Calculated properties

formula  theory  remark  result
I4/mcm W5Si3(100) on top of Fddd TiSi2(111)  r2SCAN+rVV10  -  ideal work of separation (W_sep) 3.00 J/m2; minimum atom–atom distance between film and substrate 2.36 angstrom; contact potential across the interface -0.0882 eV
I41/amd Sn(101) on top of P63/mmc Tl(10-10)  r2SCAN+rVV10  -  ideal work of separation (W_sep) 0.934 J/m2; minimum atom–atom distance between film and substrate 2.98 angstrom; contact potential across the interface 0.512 eV
R-3 MgPdF6(01-12) on top of C2/m Ca3V2O8(100)  r2SCAN+rVV10  -  ideal work of separation (W_sep) 1.02 J/m2; minimum atom–atom distance between film and substrate 1.97 angstrom; interfacial dipole shift 0.740 eV
Fm-3m Ag(111) on Pnma Sr2Sn(100)  r2SCAN+rVV10  this method failed a lab check: work of separation  ideal work of separation (W_sep) 1.04 J/m2
P63/mmc Ti2AlC(0001) on top of F-43m CdS(111)A  r2SCAN+rVV10  this method failed a lab check: work of separation  ideal work of separation (W_sep) 3.55 J/m2
P63/mmc Zr(10-10) on top of P21/m HfSe3(001)  r2SCAN+rVV10  this method failed a lab check: work of separation  ideal work of separation (W_sep) 3.22 J/m2
P63/mmc WSe2(0001) on Cm ScAl3N4(010) [wurtzite (11-20)]  r2SCAN+rVV10  -  ideal work of separation (W_sep) 0.423 J/m2; minimum atom–atom distance between film and substrate 3.13 angstrom; interfacial dipole shift 0.0917 eV
Cmcm NiB(010) on top of I-42m Cu2CdGeTe4(001)  r2SCAN+rVV10  this method failed a lab check: work of separation  ideal work of separation (W_sep) 0.995 J/m2
Pm-3m MgPd(111) on top of P6/mmm VB2(10-11)  r2SCAN+rVV10  -  ideal work of separation (W_sep) 2.66 J/m2; minimum atom–atom distance between film and substrate 2.12 angstrom; contact potential across the interface -0.330 eV
P4/mmm NbRu(101) on P4/nmm Ta2Se(001)  r2SCAN+rVV10  -  ideal work of separation (W_sep) 1.50 J/m2; minimum atom–atom distance between film and substrate 2.55 angstrom; contact potential across the interface 0.779 eV
F-43m ZnTe(110) on Cmc21 Gd3GaO6(110)  r2SCAN+rVV10  -  ideal work of separation (W_sep) 0.525 J/m2; minimum atom–atom distance between film and substrate 1.98 angstrom; interfacial dipole shift 1.45 eV
C2/m Ga2O3(100) on top of P4/nmm ThOTe(001)  r2SCAN+rVV10  -  ideal work of separation (W_sep) 0.334 J/m2; minimum atom–atom distance between film and substrate 3.24 angstrom; interfacial dipole shift 0.307 eV